DFT results

V_O near the interface of an amorphous Al2O3 layer on bixbyite In2O3(001), 4.0 Å from interface 1 in a-Al2O3, coordinated by 3 Al; r2SCAN meta-GGA (remark: one site in one model; one charge is only metastable; includes a wider rearrangement of the stack; not converged with the cell's size; a lower structure may be missing; the same calculation in HSE06 missed its lab check); +2/+1 thermodynamic transition level with respect to the VBM of bixbyite In2O3: 3.31 eV; +2/0 thermodynamic transition level with respect to the VBM of bixbyite In2O3: 2.85 eV